Computed values

| Formula | Space group | Case | Method | Density of electronic states g(E) within roughly 0.4 eV on either side of the Fermi level [states/eV per atom] |
|---|---|---|---|---|
| Zr4NiGa | P4/mcc | at 3 GPa | rev-vdW-DF2 | 1.226 |